- rock-salt InN(001) slab (Fm-3m), 11.6 Å film: LDA (remark: doubtful: it includes the strain energy of another functional's geometry) γ_surf 1.1 J/m^2
- GaAlN2(11-20) slab (P3m1), 7.9 Å film: LDA (remark: doubtful: it includes the strain energy of another functional's geometry) γ_surf 2.3 J/m^2
- Ga2Al2SiO8(001) slab (C2/m), 7.4 Å film: PBEsol γ_surf 1.6 J/m^2
- CsICl2(11-20) slab (R-3m), 6.0 Å film: MACE-MPA-0 (machine-learned potential) γ_surf 0.0 J/m^2